1. NpOI [P4/nmm]: r2SCAN+rVV10 net moment 0.0 μB/atom
2. Nd2O2S [P-3m1], holes: HSE Seebeck coefficient at 900 K (doping 1e+18 per cm³) 737 μV/K, Seebeck coefficient at 900 K (doping 1e+19 per cm³) 539 μV/K, Seebeck coefficient at 900 K (doping 1e+20 per cm³) 341 μV/K, Seebeck coefficient at 900 K (doping 1e+21 per cm³) 150 μV/K